DFT results

Cl substituting for Al at the Σ5 (310)[001] symmetric tilt grain boundary in L12 Al3Sc, 0.95 solute atoms per nm² by r2SCAN -> shortest chlorine-aluminum distance 2.24 angstrom, shortest chlorine-scandium distance 2.58 angstrom, change in grain boundary normal expansion with respect to the clean boundary 0.06 angstrom
Cl on the Al site at the (112)[1-10] symmetric tilt grain boundary of θ-CuAl2, 1.21 solute atoms per nm² by r2SCAN (remark: may include another fault beside the boundary; a lower structure may exist) -> shortest chlorine-aluminum distance 2.31 angstrom, change in grain boundary normal expansion with respect to the clean boundary 0.11 angstrom